Calculated properties

With r2SCAN, we obtain for N substituting for O near the a-HfO2/a-InGa3Zn2O8 interface (a-InGa3Zn2O8 side of interface 1, d = 2.3 Å) (remark: one site in one model; a metastable level in HSE06; the glass itself may hold the carrier; includes a wider rearrangement of the stack; the same calculation in HSE06 missed its lab check) a defect level (+3/+2) above EV of a-InGa3Zn2O8 of 1.41 eV and a defect level (+2/+1) above EV of a-InGa3Zn2O8 of 1.15 eV.
With r2SCAN, we obtain for interstitial Ga near the interface of amorphous Al2O3 on amorphous InGa3Zn2O8 (1.8 Å into the amorphous InGa3Zn2O8 from interface 1, bonded to 4 O at charge +3, bonded to 3 O + 1 Zn at charge +1) (remark: one site in one model; a metastable level in HSE06; the glass itself may hold the carrier; includes a wider rearrangement of the stack; not converged with the cell's size; the same calculation in HSE06 missed its lab check) a defect level (+2/+1) above EV of a-InGa3Zn2O8 of 1.37 eV.